Computed values

Crystal	Space group	Theory	Formation enthalpy [eV per atom]
Pb3Zr5As	#193	DFT (r2SCAN)	-0.7
CoMn	#123	DFT (r2SCAN)	-0.1
CdC2O2N2H6I2	#2	r²SCAN+rVV10	-0.6
BiCoTi	#216	r²SCAN+rVV10	-0.3